Calculated properties

| Compound | Symmetry | System | Theory | Result |
|---|---|---|---|---|
| In₂AlNSb₂ | I4̄m2 | - | rSCAN | density of states within about 0.2 eV of the Fermi energy 0.192 states/eV per atom |
| cubic perovskite BaMoO₃ | Pm3̄m | ε_[111] = -3%, uniaxial | HSE12s+SOC | density of states within about 0.2 eV of the Fermi energy 0.319 states/eV per atom; E(ε) − E(0) 7.856 meV atom⁻¹; uniaxial stress σ (positive in tension) -6.910 GPa |